OH-terminated amorphous SiO2 (4.1 OH nm⁻²), reaction O-H* + Ru(tmm)(CO)3 → O-Ru(CO)3(tmm·H)* (Ru(tmm)(CO)3 = tricarbonyl(trimethylenemethane)ruthenium) at a full inhibitor layer of CF3COOH (bound by CF3COOH + OH* → C2O2F3* + H2O; 3.4 per nm²), less one molecule per cell,, 10 Pa gas pressure, 1.45 nm² cell / transition-state theory on ωB97M-V//r²SCAN+rVV10 (remark: not checked against measurements; from a constrained structure, not a true saddle; one patch of a glass that a learned potential made; the product can fall back, so it assumes a further step that takes 1 s; the slab has a lower form; with estimated vibrations) / log10 of the site-normalized net reaction rate in s⁻¹ at 150 °C, with competing channels neglected -10.8 / log10 of the site-normalized net reaction rate in s⁻¹ at 250 °C, with competing channels neglected -11.4 / log10 of the site-normalized net reaction rate in s⁻¹ at 350 °C, with competing channels neglected -11.9